Computed values

With r²SCAN, we obtain for the (210) surface plane of orthorhombic RuWSi in Pnma a work function of 4.83 eV. With G0W0@r²SCAN, we obtain for monoclinic CaTlF$_{5}$ in C2/c a theoretical difference between the direct and fundamental G0W0 band gaps without excitonic effects of 0.29 eV. Calculations on orthorhombic NiSO$_{4}$ in Pnma with r²SCAN+U yield a maximum local moment m$_{max}$ of 1.72 μ_B, a volume magnetization μ$_{0M}$ of 0.00 T and an energy of the lowest non-ferromagnetic order relative to the ferromagnetic state of -7 meV per magnetic atom. Experiment gives NiSO4 (CrVO4 type, Cmcm) an ordered moment of 2.1 μB (for Ni, neutron diffraction). Calculations on Y3SbO6 in I213 with r²SCAN yield a shear modulus μ of 51 GPa and an elastic modulus (E) of 135 GPa. With r²SCAN+rVV10, we obtain for monoclinic Ru$_{3}$Te$_{5}$ in C2/c a ρ$_{calc}$ of 8.68 g cm⁻³, a formation energy ΔE$_{cp}$ relative to the most competing phases of 130 meV per atom and a cohesive energy (E$_{coh}$) of 4.33 eV per atom. Calculations on IrP2O5 in C2 with r²SCAN+rVV10 yield a volume per atom of 12.1 Å³/atom. With r²SCAN, we obtain for Cu2ZrGeO6 in P-1 a maximum local moment m$_{max}$ of 0.60 μ_B, a volume magnetization μ$_{0M}$ of 0.00 T and an energy of the lowest non-ferromagnetic order relative to the ferromagnetic state of -43 meV per magnetic atom. With r²SCAN, we obtain for triclinic MoSc$_{2}$O$_{5}$ in P1 a theoretical energy gap of 0.19 eV. Calculations on cubic AgCu in Pm-3m with r²SCAN yield a net magnetic moment μ of 0.00 μB per atom. With the RPA on the rivals' mixture (on r²SCAN's orbitals), we obtain for trigonal ScZn$_{2}$LiS$_{4}$ in P-3m1 a RPA energy relative to competing phases of 52 meV per atom. Calculations on tetragonal Ni$_{5}$MgSc in P4/nmm with r²SCAN (remark: the magnetic order is undecided) yield a maximum local moment m$_{max}$ of 0.37 μ_B, a volume magnetization μ$_{0M}$ of 0.00 T, an absolute value of the spin polarization at E$_{F}$ of 0.00 % and an energy of the lowest non-ferromagnetic order relative to the ferromagnetic state of -2 meV per magnetic atom. Calculations on trigonal CuCo$_{4}$C$_{4}$ in P-3m1 with r²SCAN yield a ΔH$_{f}$ of 0.03 eV per atom.